ZnSiAsBi (11-20) (space group R3m, no. 160) (4.2 Å thick film) was studied in DFT-PBEsol, where its electron affinity equals 4.22 eV.